{"formula": "lone Mn adatom on stepped Al(111) at the B step (triangular microfacet)", "xc": "r2SCAN+rVV10", "remark": "this method missed its lab check on barriers; the adatom is metastable, as it's lower once it enters or rearranges the surface; it may sink or react before it hops", "hopping barrier on the upper terrace [eV]": 0.071, "hopping barrier along the step's foot [eV]": 0.445, "barrier for descending the step by a hop, from its upper edge [eV]": 0.269, "Ehrlich-Schwoebel barrier by a hop (descent saddle less terrace saddle) [eV]": 0.261, "barrier for descending the step by exchange, from its upper edge [eV]": 0.011, "Ehrlich-Schwoebel barrier by exchange (descent saddle less terrace saddle) [eV]": 0.003}
{"formula": "aqueous oxidation of the Si-H bond of Si(SiH3)(CH3)(OH)-H (a cluster model of silicon with carbon) by peracetic acid", "case": "3 extra explicit H2O, [etchant] = 1 M, multistep oxidation pathway", "xc": "PBE0-D3(BJ)/SMD//B3LYP-D4", "remark": "this method missed its lab check; in ωB97M-V/SMD it lies below a neighboring minimum, so is no barrier from that side", "Gibbs energy of the second transition state relative to the separated reactants (2 H transfers, 25 °C) [kJ/mol]": 76.7}
{"formula": "LaLuO3 (perovskite)", "case": "(110)-oriented film under -2% biaxial strain, Pnma phase", "xc": "HSE06 on r2SCAN+rVV10 geometries", "remark": "not checked against measurements; 4f levels left out", "computed band gap [eV]": 6.54}
{"formula": "perovskite SrZrO3 with 1 Ca substituting for Zr and 1 O vacancy per 8 formula units", "case": "most favorable arrangement found, cell and ions relaxed, space group P1, pseudo-cubic axes with a ≤ b ≤ c, monodomain fixed-strain response at 0 K", "xc": "LDA", "remark": "the same calculation in r2SCAN+rVV10 missed its lab check; a very soft mode makes the permittivity uncertain along one axis; the cell is polar, so this may be a frozen ferroelectric's response", "lowest principal static permittivity": 28.1, "middle principal static permittivity": 32.6, "highest principal static permittivity": 46.6}